Simulation summary

WS2 (P6_3/mmc, No. 194), +2.4% biaxial strain in the (0001) plane; PBE+D3(BJ); ε⊥ (normal to the (0001) plane): -0.752 %
HfTiS4 (P-3m1), -1% biaxial strain in the (0001) plane; r2SCAN+D3(BJ); ε⊥ (normal to the (0001) plane): 0.423 %
GaAlO3 (R32), +2% biaxial strain in the (0001) plane; PBEsol; ε⊥ (normal to the (0001) plane): -1.277 %
WMoS2Te2 (P3m1), -1.5% biaxial strain in the (0001) plane; PBE+D3(BJ); ε⊥ (normal to the (0001) plane): 0.588 %
Sb2FeGaO6 (R3), -1.5% biaxial strain in the (0001) plane; PBE; ε⊥ (normal to the (0001) plane): 0.095 %
Cr2WMoN4 (P3m1, No. 156), -3% biaxial strain in the (0001) plane; PBE; ε⊥ (normal to the (0001) plane): 1.493 %
beta-GaS (P63/mmc), +3% biaxial strain in the (0001) plane; PBE+D3(BJ); ε⊥ (normal to the (0001) plane): -1.604 %
alpha-quartz SiO2, +1.2% biaxial strain in the (0001) plane; PBEsol; ε⊥ (normal to the (0001) plane): -0.145 %
Fe3CoPtNi (P3m1, No. 156), -1.5% biaxial strain in the (0001) plane; LDA; ε⊥ (normal to the (0001) plane): 0.890 %
Sc2GeSb2Se7 (P-3m1, No. 164), -0.75% biaxial strain in the (0001) plane; rev-vdW-DF2; ε⊥ (normal to the (0001) plane): 0.577 %
Sc2TaNbSe6 (R3, No. 146), +1% biaxial strain in the (0001) plane; PBE; ε⊥ (normal to the (0001) plane): -0.810 %
WSeTe (P-6m2, No. 187), -0.75% biaxial strain in the (0001) plane; PBE+D3(BJ); ε⊥ (normal to the (0001) plane): 0.320 %
Li2NbBiO6 (R3), +2.4% biaxial strain in the (0001) plane; PBEsol; ε⊥ (normal to the (0001) plane): -0.232 %
In2GaAlO6 (R3, No. 146), +1% biaxial strain in the (0001) plane; PBEsol; ε⊥ (normal to the (0001) plane): -0.788 %
Mo3ReS4Se4 (P-6m2, No. 187), +2% biaxial strain in the (0001) plane; PBE+D3(BJ); ε⊥ (normal to the (0001) plane): -0.675 %
ScAl3O6 (R3, No. 146), -1.5% biaxial strain in the (0001) plane; PBEsol; ε⊥ (normal to the (0001) plane): 1.004 %
MnCo3 (R-3m, No. 166), -1.5% biaxial strain in the (0001) plane; PBEsol; ε⊥ (normal to the (0001) plane): 0.980 %
ordered Si0.5Sn0.5 (R3m, No. 160), -1% biaxial strain in the (0001) plane; PBEsol; ε⊥ (normal to the (0001) plane): 0.539 %
HfZrTiN3 (P3m1, No. 156), +2.4% biaxial strain in the (0001) plane; r2SCAN; ε⊥ (normal to the (0001) plane): -1.865 %
In2GaP3 (P3m1), +1.5% biaxial strain in the (0001) plane; PBEsol; ε⊥ (normal to the (0001) plane): -0.820 %
ordered AlSe0.75S0.25 (P3m1, No. 156), -1.5% biaxial strain in the (0001) plane; PBE+D3(BJ); ε⊥ (normal to the (0001) plane): 0.793 %
Ti6AlSiC4 (P-6m2, No. 187), -2.25% biaxial strain in the (0001) plane; PBEsol; ε⊥ (normal to the (0001) plane): 1.247 %
CrMoC2 (R-3m, No. 166), +2% biaxial strain in the (0001) plane; PBE; ε⊥ (normal to the (0001) plane): -1.874 %
HfTaFe4 (P63mc), -1.5% biaxial strain in the (0001) plane; PBE; ε⊥ (normal to the (0001) plane): 1.074 %